## the reaction HCOOH* → CHOH* + O* on Mo(321) precovered with 9.0 CO per nm², 1.11 nm² cell
harmonic transition-state theory on r2SCAN+rVV10//rev-vdW-DF2 results
remark: the same calculation in rev-vdW-DF2 missed its lab check on clean surfaces' barriers; the layer rearranges into a higher form than its reference, and a lower one may exist; the layer has a lower arrangement that the search missed; the barrier may be too high, as the path starts above the reactants' lowest state; the search may have missed a lower arrangement of the layer
log10 of the reverse rate coefficient in s⁻¹ per surface site at 300 °C, for unit coverages of the reacting species: -0.7

## reaction HCOOH* → HCO* + OH* on Ru(10-15) precovered with 2.4 Me-amd per nm², 1.69 nm² cell, Me-amd: N,N'-dimethylacetamidinate
harmonic transition-state theory on optB88-vdW//rev-vdW-DF2 results
remark: the same calculation in rev-vdW-DF2 missed its lab check on clean surfaces' barriers; an adsorbed state may be short-lived
log10 of the reverse rate coefficient in s⁻¹ per surface site at 300 °C, for unit coverages of the reacting species: 2.5